{"formula": "wurtzite AlN with La on 16.7% of the cation sites, with the dopants confined to every second basal plane", "case": "stress-free, Al40La8N48 cell, lowest unconstrained path found for polarization reversal in 48 formula units", "xc": "HSE06 on r2SCAN+rVV10 geometries", "calculated band gap (at the transition state) [eV]": 2.96}
{"formula": "Ruddlesden-Popper Sr2TiO4 with 4 Sr replaced by Ba per 4 formula units", "case": "lowest in energy of the arrangements tried, relaxed to σij = 0, P4/nmm space group", "xc": "DFT (PBEsol)", "remark": "not checked against measurements", "calculated band gap [eV]": 1.94}
{"formula": "rutile TiO2 with 2 Y for Ti and 2 interstitial H in 8 formula units", "case": "lowest arrangement found, stress-free, space group Ima2", "xc": "HSE06 on r2SCAN+rVV10 geometries", "remark": "not checked against measurements", "calculated band gap [eV]": 4.08}
{"formula": "Te-doped antipolar orthorhombic Pbca Hf0.5Zr0.5O2 with 6.25% of the cation sites occupied by Te", "case": "fully relaxed, single Hf15Zr15Te2O64 SQS", "xc": "DFT (r2SCAN)", "remark": "not checked against measurements", "calculated band gap (counting any defect levels) [eV]": 3.52}
{"formula": "antiparallel bilayer of BN in Ab Ba stacking", "case": "bottom-up stacking notation, uppercase anions", "xc": "r2SCAN+rVV10", "remark": "not checked against measurements", "calculated band gap [eV]": 5.09}
{"formula": "Y- and Mo-codoped o-ZrO2 (Pca2₁), Y at 12.5% and Mo at 6.25% of the cation sublattice", "case": "fully relaxed, single Zr26Y4Mo2O64 SQS", "xc": "HSE06 on r2SCAN+rVV10 geometries", "remark": "not checked against measurements", "calculated band gap (counting any defect levels) [eV]": 3.12}
{"formula": "wurtzite GaN with Mg on 12.5% of the cation sites and Si on 12.5% of the cation sites", "case": "stress-free, one quasi-random Ga36Mg6Si6N48 cell", "xc": "HSE06 on r2SCAN+rVV10 geometries", "remark": "this method missed its lab check", "calculated band gap (counting any defect levels) [eV]": 2.98}
{"formula": "Ge-doped m-Hf0.5Zr0.5O2 (space group P21/c), 3.12 cat.% Ge, with uncompensated O vacancies at 1.56% of O sites", "case": "fully relaxed, single Zr16Hf15GeO63 SQS", "xc": "hybrid DFT (HSE06)", "remark": "not checked against measurements", "calculated band gap (counting any defect levels) [eV]": 3.67}